| compound | functional | remark | d_min(Ta–N), adsorbate Ta to surface N [Å] | shortest adsorbate-surface Ta-Ta bond length [Å] | d_min(F–Ta), adsorbate F to surface Ta [Å] | d_min(N–Ta), adsorbate N to surface Ta [Å] | longest Ta–F bond in the adsorbed species [Å] | d_F–H of the adsorbed species [Å] |
|---|---|---|---|---|---|---|---|---|
| Ta(HF)NF3 adsorbed on N-terminated ε-TaN(10-11) | rev-vdW-DF2 | some starts fell apart, so it may be short-lived | 2.02 | 2.98 | 2.10 | 2.08 | 2.54 | 0.95 |